Compound & Space group & Theory & Mean electron effective mass [m_e] \\
\hline
GaAl5AsP5 & Pmm2 & PBEsol & 0.31 \\